First-principles data

6H-FeBaO₃ was studied in optB88-vdW (remark: doubtful: it includes the strain energy of another functional's geometry), where its formation energy equals -2.49 eV per atom. Sn6S5 (space group C2/m) was studied in r2SCAN-L (remark: doubtful: it includes the strain energy of another functional's geometry), where its formation energy equals -0.33 eV per atom. Within r2SCAN meta-GGA, Sc₂ZnSe₄ spinel is found to have a formation energy of -1.64 eV per atom. A two-dimensional (2D) nanosheet of Zr₃Hf₂S₇Se₃ (space group #8) (1 layer) was studied in r2SCAN+D3(BJ), where its formation energy equals -1.71 eV per atom. MoZrO₅ (space group #15) was studied in HSE06 hybrid DFT (remark: doubtful: it relaxed to a cell whose proportions differ from the given one's by over 8%), where its formation energy equals -2.57 eV per atom. MoWZrS₆ (space group #8) was studied in r2SCAN+D3(BJ), where its formation energy equals -1.17 eV per atom. YLuCl5F (space group I4mm) was studied in r2SCAN meta-GGA, where its formation energy equals -2.81 eV per atom. CuNi₂W (space group #123) was studied in HSE06 hybrid DFT (remark: doubtful: it includes the strain energy of another functional's geometry), where its formation energy equals 0.14 eV per atom. Al₃Co₃Nb₂TaLi₃ (space group #9) was studied in optB88-vdW (remark: doubtful: it includes the strain energy of another functional's geometry), where its formation energy equals -0.20 eV per atom. Au₂Pt₇ (space group #162) was studied in DFT (PBEsol), where its formation energy equals 0.04 eV per atom. Within vdW-DF2, Ba2ZnO3 (space group C2/c) (remark: doubtful: it includes the strain energy of another functional's geometry) is found to have a formation energy of -2.53 eV per atom. RuIr₃O₈ (space group #148) was studied in r2SCAN meta-GGA, where its formation energy equals -0.94 eV per atom. Within DFT-LDA, a two-dimensional (2D) nanosheet of BiTi (space group #129) (1 layer) (remark: doubtful: it includes the strain energy of another functional's geometry) is found to have a formation energy of -0.16 eV per atom. Cd₈Se₃STe₄ (space group #6) was studied in MS1 (remark: doubtful: it includes the strain energy of another functional's geometry), where its formation energy equals -0.51 eV per atom. Within r2SCAN meta-GGA, NbHfPb₂O₆ (space group #225) is found to have a formation energy of -2.50 eV per atom. Within r2SCAN meta-GGA, Hf₂S₂SeTe (space group #6) (remark: doubtful: it includes the strain energy of another functional's geometry) is found to have a formation energy of -1.54 eV per atom. Within r2SCAN+D3(BJ), BiS2 (space group C2/m) is found to have a formation energy of -0.43 eV per atom. Within WC, Al₂Ga₄N₃P₃ (space group #146) (remark: doubtful: it includes the strain energy of another functional's geometry) is found to have a formation energy of -0.49 eV per atom. NbTe₂Se (space group #6) was studied in SevenNet-0 (machine-learned potential) (remark: doubtful: it includes the strain energy of another functional's geometry), where its formation energy equals -0.45 eV per atom. Ir₃Y (space group #12) was studied in r2SCAN meta-GGA, where its formation energy equals -0.65 eV per atom. Within r2SCAN+SOC, SnPtMg₄ (space group #166) (remark: doubtful: it includes the strain energy of another functional's geometry) is found to have a formation energy of -0.40 eV per atom. AlAg₂Sc₂ (space group #65) was studied in DFT (PBEsol), where its formation energy equals -0.32 eV per atom. CuMg₂F₈ (space group #12) was studied in DFT (PBEsol), where its formation energy equals -2.28 eV per atom. Rh₂Si (space group #62) was studied in r2SCAN+rVV10, where its formation energy equals -0.75 eV per atom.